DFT results

ωB97M-V/SMD//B3LYP-D4 gives the first intermediate in the aqueous cleavage of the Ga-O bond of Ga(OH)2(H2O)-OSn(OH)3 (a cluster model of an oxide of In, Ga, Zn or Sn, such as IGZO or ITO) by HF2⁻ (3 further explicit waters, etchant at 1 mol/L, a path on which the metal first binds the new group; at this point: with the bond whole and a new group other than water on the metal) a Wiberg bond order between the central Ga and the leaving O of 0.43, an intrinsic atomic orbital (IAO) charge on the Ga center of 1.32 e, a charge of the departing O atom in the intrinsic atomic orbital basis of -0.84 e and a Wiberg bond index of the newly formed Ga–F bond of 0.48.

ωB97M-V/SMD//B3LYP-D4 predicts that the first transition state in the aqueous cleavage of the Ga-O bond of Ga(OH)2(H2O)-OGa(OH)2(H2O) (a cluster model of Ga2O3) by oxalic acid (3 further explicit waters, etchant at 1 mol/L, a path on which the metal first binds the new group; at this point: Ga-O forms) has a Wiberg bond order between the central Ga and the leaving O of 0.44 and a Ga-O Wiberg bond order (forming bond) of 0.21.

ωB97M-V/SMD//B3LYP-D4 gives the first intermediate in the aqueous cleavage of the Ga-O bond of Ga(OH)F(H2O)-OGa(OH)2(H2O) (a cluster model of Ga2O3) by HF with H3O⁺ (3 further explicit waters, etchant at 1 mol/L, its parts already together, a path on which the metal first binds the new group; at this point: with the bond whole and a new group other than water on the metal) a Wiberg bond order between the central Ga and the leaving O of 0.42, an intrinsic atomic orbital (IAO) charge on the Ga center of 1.39 e and a charge of the departing O atom in the intrinsic atomic orbital basis of -0.82 e.